Computed values

Formula & Symmetry & Theory & Electron effective mass m* [m0] \\
\hline
monoclinic Ba₃Mn₂TaO₉ & C2/m & r2SCAN+U & 1.20 \\
cubic Ra₂EuSbO₆ & Fm-3m & r²SCAN & 4.70 \\
orthorhombic CuF₂ (copper(II) fluoride) & Pbca & r²SCAN & 8.10 \\
monoclinic C₈H₁₆N₂O₂S₂ & P2₁/c & r2SCAN+rVV10 & 4.10 \\
monoclinic C₂H₃CuN₄S & P2₁/c & r2SCAN+rVV10 & 4.20 \\
rhombohedral Sr₂CaTeO₆ & R-3 & r²SCAN & 0.53 \\
tetragonal BaAcO₂Br & I4mm & r2SCAN+rVV10 & 0.48 \\
hexagonal Cs₃Nb₂Br₉ & P6₃/mmc & r2SCAN+rVV10 & 28.00 \\
rhombohedral TlAcBi₂O₆ & R3 & r²SCAN & 3.10 \\
LiAgUCl6 & P-31c & r2SCAN+U & 22.00 \\
orthorhombic HfZrO₄ (HZO) & Cmmm & r²SCAN & 0.97 \\
Li3Er2BiS6 & C2/m & r²SCAN & 0.62 \\